Computed values

Q: What does scalar-relativistic ωB97M-V give for a neutral Sc atom interacting with a neutral Hg atom in vacuum (lowest electronic state found, relative to the separate atoms) (remark: not checked against measurements)?
A: The pair interaction energy at an interatomic distance of 2.2 Å is 2.255 eV, the pair interaction energy at an interatomic distance of 2.4 Å is 1.079 eV, the pair interaction energy at an interatomic distance of 2.6 Å is 0.471 eV and the pair interaction energy at an interatomic distance of 2.8 Å is 0.163 eV.

Q: What does scalar-relativistic CCSD(T) give for a neutral Ca atom interacting with a neutral Kr atom in vacuum (lowest electronic state found, relative to the separate atoms) (remark: not checked against measurements)?
A: The pair interaction energy at an interatomic distance of 2.8 Å is 0.530 eV, the pair interaction energy at an interatomic distance of 3 Å is 0.354 eV, the pair interaction energy at an interatomic distance of 3.25 Å is 0.220 eV, the pair interaction energy at an interatomic distance of 3.5 Å is 0.134 eV, the pair interaction energy at an interatomic distance of 3.75 Å is 0.076 eV and the pair interaction energy at an interatomic distance of 4 Å is 0.038 eV.

Q: What does scalar-relativistic PBE0 give for a neutral Ar atom interacting with a neutral Pd atom in vacuum (lowest electronic state found, relative to the separate atoms) (remark: not checked against measurements)?
A: The pair interaction energy at an interatomic distance of 0.25 Å is 8756.0 eV, the pair interaction energy at an interatomic distance of 0.3 Å is 5833.0 eV, the pair interaction energy at an interatomic distance of 0.35 Å is 4011.2 eV, the pair interaction energy at an interatomic distance of 0.4 Å is 2792.5 eV, the pair interaction energy at an interatomic distance of 0.45 Å is 2008.0 eV and the pair interaction energy at an interatomic distance of 0.5 Å is 1483.1 eV.

Q: What does scalar-relativistic Hartree-Fock give for an isolated pair of neutral P and Mn atoms (lowest electronic state found, relative to the separate atoms) (remark: not checked against measurements)?
A: The pair interaction energy at an interatomic distance of 1.1 Å is 44.01 eV, the pair interaction energy at an interatomic distance of 1.2 Å is 30.02 eV, the pair interaction energy at an interatomic distance of 1.3 Å is 21.15 eV, the pair interaction energy at an interatomic distance of 1.4 Å is 15.16 eV, the pair interaction energy at an interatomic distance of 1.5 Å is 10.93 eV and the pair interaction energy at an interatomic distance of 1.6 Å is 7.465 eV.

Task: estimate the scalar-relativistic MP2 result for a neutral H atom interacting with a neutral In atom in vacuum (lowest electronic state found, relative to the separate atoms) (remark: not checked against measurements).
Answer: pair interaction energy at an interatomic distance of 0.25 Å 647.4 eV, pair interaction energy at an interatomic distance of 0.3 Å 440.2 eV, pair interaction energy at an interatomic distance of 0.35 Å 305.5 eV, pair interaction energy at an interatomic distance of 0.4 Å 215.7 eV, pair interaction energy at an interatomic distance of 0.45 Å 155.1 eV and pair interaction energy at an interatomic distance of 0.5 Å 113.6 eV

Q: What does scalar-relativistic CCSD(T) give for a neutral Ne atom interacting with a neutral Ni atom in vacuum (lowest electronic state found, relative to the separate atoms) (remark: not checked against measurements)?
A: The pair interaction energy at an interatomic distance of 0.45 Å is 745.0 eV, the pair interaction energy at an interatomic distance of 0.5 Å is 536.4 eV, the pair interaction energy at an interatomic distance of 0.6 Å is 298.2 eV, the pair interaction energy at an interatomic distance of 0.7 Å is 178.0 eV, the pair interaction energy at an interatomic distance of 0.8 Å is 110.1 eV and the pair interaction energy at an interatomic distance of 0.9 Å is 67.83 eV.

Task: estimate the scalar-relativistic CCSD(T) result for a neutral As atom interacting with a neutral Bi atom in vacuum (lowest electronic state found, relative to the separate atoms) (remark: not checked against measurements; lacks spin-orbit coupling, which matters here).
Answer: pair interaction energy at an interatomic distance of 1.1 Å 150.5 eV, pair interaction energy at an interatomic distance of 1.2 Å 96.78 eV, pair interaction energy at an interatomic distance of 1.3 Å 62.81 eV, pair interaction energy at an interatomic distance of 1.4 Å 40.69 eV, pair interaction energy at an interatomic distance of 1.5 Å 25.93 eV and pair interaction energy at an interatomic distance of 1.6 Å 15.94 eV

Task: estimate the scalar-relativistic Hartree-Fock result for a neutral Na atom interacting with a neutral W atom in vacuum (lowest electronic state found, relative to the separate atoms) (remark: not checked against measurements; lacks spin-orbit coupling, which matters here).
Answer: pair interaction energy at an interatomic distance of 1.5 Å 14.83 eV, pair interaction energy at an interatomic distance of 1.6 Å 10.58 eV, pair interaction energy at an interatomic distance of 1.8 Å 5.625 eV, pair interaction energy at an interatomic distance of 2 Å 3.066 eV, pair interaction energy at an interatomic distance of 2.2 Å 1.636 eV and pair interaction energy at an interatomic distance of 2.4 Å 0.812 eV

Q: What does scalar-relativistic CCSD(T) give for a neutral Sc atom interacting with a neutral Cu atom in vacuum (lowest electronic state found, relative to the separate atoms) (remark: not checked against measurements)?
A: The pair interaction energy at an interatomic distance of 0.2 Å is 11236.5 eV, the pair interaction energy at an interatomic distance of 0.3 Å is 4394.8 eV, the pair interaction energy at an interatomic distance of 0.35 Å is 2975.5 eV, the pair interaction energy at an interatomic distance of 0.4 Å is 2110.3 eV, the pair interaction energy at an interatomic distance of 0.45 Å is 1541.6 eV and the pair interaction energy at an interatomic distance of 0.5 Å is 1101.3 eV.

Task: estimate the scalar-relativistic PBE0 result for a neutral F atom interacting with a neutral Fe atom in vacuum (lowest electronic state found, relative to the separate atoms) (remark: not checked against measurements).
Answer: pair interaction energy at an interatomic distance of 0.4 Å 941.3 eV, pair interaction energy at an interatomic distance of 0.45 Å 652.5 eV, pair interaction energy at an interatomic distance of 0.5 Å 458.7 eV, pair interaction energy at an interatomic distance of 0.6 Å 239.1 eV, pair interaction energy at an interatomic distance of 0.7 Å 134.2 eV and pair interaction energy at an interatomic distance of 0.8 Å 79.79 eV

Q: What does scalar-relativistic r2SCAN give for a neutral Ar atom interacting with a neutral Sc atom in vacuum (lowest electronic state found, relative to the separate atoms) (remark: not checked against measurements)?
A: The pair interaction energy at an interatomic distance of 0.5 Å is 849.2 eV, the pair interaction energy at an interatomic distance of 0.6 Å is 515.5 eV, the pair interaction energy at an interatomic distance of 0.7 Å is 329.2 eV, the pair interaction energy at an interatomic distance of 0.8 Å is 206.0 eV, the pair interaction energy at an interatomic distance of 0.9 Å is 129.9 eV and the pair interaction energy at an interatomic distance of 1 Å is 86.83 eV.

Q: What does scalar-relativistic Hartree-Fock give for a neutral B atom interacting with a neutral Fe atom in vacuum (lowest electronic state found, relative to the separate atoms) (remark: not checked against measurements)?
A: The pair interaction energy at an interatomic distance of 0.35 Å is 761.0 eV, the pair interaction energy at an interatomic distance of 0.4 Å is 544.1 eV, the pair interaction energy at an interatomic distance of 0.45 Å is 400.3 eV, the pair interaction energy at an interatomic distance of 0.5 Å is 297.8 eV, the pair interaction energy at an interatomic distance of 0.6 Å is 164.8 eV and the pair interaction energy at an interatomic distance of 0.7 Å is 93.09 eV.

Q: What does scalar-relativistic PBE0 give for an isolated pair of neutral V and Ir atoms (lowest electronic state found, relative to the separate atoms) (remark: not checked against measurements)?
A: The pair interaction energy at an interatomic distance of 0.3 Å is 9848.0 eV, the pair interaction energy at an interatomic distance of 0.35 Å is 6570.4 eV, the pair interaction energy at an interatomic distance of 0.4 Å is 4479.3 eV, the pair interaction energy at an interatomic distance of 0.45 Å is 3134.9 eV, the pair interaction energy at an interatomic distance of 0.5 Å is 2254.8 eV and the pair interaction energy at an interatomic distance of 0.6 Å is 1235.7 eV.

Task: estimate the scalar-relativistic r2SCAN result for a neutral Si atom interacting with a neutral Sc atom in vacuum (lowest electronic state found, relative to the separate atoms) (remark: not checked against measurements).
Answer: pair interaction energy at an interatomic distance of 0.15 Å 10319.1 eV, pair interaction energy at an interatomic distance of 0.2 Å 5910.4 eV, pair interaction energy at an interatomic distance of 0.25 Å 3736.7 eV, pair interaction energy at an interatomic distance of 0.3 Å 2565.3 eV, pair interaction energy at an interatomic distance of 0.35 Å 1791.9 eV and pair interaction energy at an interatomic distance of 0.4 Å 1259.1 eV

Task: estimate the scalar-relativistic CCSD(T) result for a neutral F atom interacting with a neutral W atom in vacuum (lowest electronic state found, relative to the separate atoms) (remark: not checked against measurements).
Answer: pair interaction energy at an interatomic distance of 0.2 Å 10376.3 eV, pair interaction energy at an interatomic distance of 0.3 Å 4112.4 eV, pair interaction energy at an interatomic distance of 0.35 Å 2727.6 eV, pair interaction energy at an interatomic distance of 0.4 Å 1874.7 eV, pair interaction energy at an interatomic distance of 0.45 Å 1330.3 eV and pair interaction energy at an interatomic distance of 0.5 Å 964.8 eV

Task: estimate the scalar-relativistic CCSD(T) result for an isolated pair of neutral Na and Ba atoms (lowest electronic state found, relative to the separate atoms) (remark: not checked against measurements).
Answer: pair interaction energy at an interatomic distance of 1.1 Å 75.94 eV, pair interaction energy at an interatomic distance of 1.2 Å 54.39 eV, pair interaction energy at an interatomic distance of 1.3 Å 39.77 eV, pair interaction energy at an interatomic distance of 1.4 Å 29.33 eV, pair interaction energy at an interatomic distance of 1.5 Å 21.68 eV and pair interaction energy at an interatomic distance of 1.6 Å 15.97 eV